Q: What does DD-PBE0 on HSE06 geometries give for N on O's site next to Sc on Zr's site in monoclinic ZrO2 (space group P21/c) (charge -1, spin 1/2, on the O site with 4 Zr at a mean 2.21 Å, about C1 symmetry, nucleus: Zr with 6 O at 2.09 to 2.25 Å and 1 N at 2.21 Å, 2.21 Å from the atom with the most spin) (remark: this charge is never the stable one; the isotropic part is numerically unsure by about 3 MHz; the isotropic part lacks core polarization)?
A: The isotropic ⁹¹Zr hyperfine coupling a is 10.2 MHz.